formula  space group  system  method  remark  result
La3 Lu1 O6  Pm, no. 6  +5.4% [001]/[010] shear strain  GGA-PBE  -  orientationally averaged effective hole mass (harmonic average) 2.140 m₀; elastic strain energy 6.403 meV per atom; tangential stress 2.358 GPa
Al1 Ga1 In1 P3  P3m1, no. 156  -  GGA-PBEsol  -  heat of formation -0.4 eV atom⁻¹
B20 ruthenium monosilicide  -  -  r²SCAN  -  G_Hill 113.6 GPa; isotropic Young's modulus in the Voigt–Reuss–Hill (VRH) scheme 291.1 GPa; single-crystal elastic constant C11 323.6 GPa; single-crystal elastic constant C12 171.2 GPa; single-crystal elastic constant C44 148.5 GPa
beta-MoB2  R-3m  -  revPBE  -  average DOS within approximately ±0.2 eV of the Fermi level 0.309 states/eV per atom
Nb4CN3  Pmm2  at 12 GPa  GGA-PBE  -  unit-cell parameter a 2.947 Å; b-axis length 5.680 Å; unit-cell edge length c 5.094 Å; ρ 8.290 g cm⁻³; mean nearest-neighbour distance 2.207 Å; min. Nb–1NN distance 2.201 Å
O6 Pb1 Sr1 Ti2  Pmm2, no. 25  -  SevenNet-l3i5 (machine-learned potential)  without LO-TO splitting  highest optical phonon frequency at Γ 743 cm⁻¹
ZnSiN2  P3m1  -  WC  -  orientationally averaged effective hole mass (harmonic average) 0.590 m₀
MnSe (manganese(II) selenide)  -  two-dimensional structure  GGA-PBE  not the ground state  average DOS within approximately ±0.2 eV of the Fermi level 0.469 states/eV per atom; degree of spin polarisation around EF 35.28 %; maximum local spin moment 1.519 Bohr magnetons
KNaGeF6  F-43m  -1.5% biaxial strain in the (001) plane  GGA-PBE  without LO-TO splitting  highest optical phonon frequency at Γ 612 cm⁻¹
Hf1 Se4 Sn1  P-3m1, no. 164  under 6 GPa  DFT-LDA  -  volume per atom 21 Å^3/atom
CsVMo2O8  P-3m1  -  r²SCAN  -  magnetic moment per atom 0.2 μB per atom
Cd1 Se1 Te1 Zn1  P3m1, no. 156  -4.5% uniaxial deformation along [1-100]  HSE06+D3(BJ)  -  calculated direct band gap 1.391 eV